Computed values

- reaction WF6* + Zn* → WF5* + ZnF* on the W(110) surface: harmonic transition-state theory on RPBE//rev-vdW-DF2 (remark: only an estimate, as no saddle converged; further bonds break past the saddle) log10 of the reverse reaction rate per site in s⁻¹ at unit coverages and 300 °C -0.9